Simulation summary

When Bi at the Σ13 (431)[-111] symmetric tilt grain boundary in bcc Mo (one solute atom per 1.01 nm²) is calculated with r2SCAN (remark: only its sign was checked against measurements), the Rice-Wang strengthening energy per solute atom (positive = strengthening, negative = embrittling), solute left at its as-cleaved site is -2.56 eV and the change in ideal work of separation per area, solute remaining where cleavage leaves it is -0.41 J m-2.